DFT results

When ZnGa5O8 in F-43m is calculated with r²SCAN, the ⟨V$_{Bader}$⟩(Zn) is 11.1 Å^3, the ⟨V$_{Bader}$⟩(Ga) is 8.0 Å^3 and the ⟨V$_{Bader}$⟩(O) is 12.1 Å^3.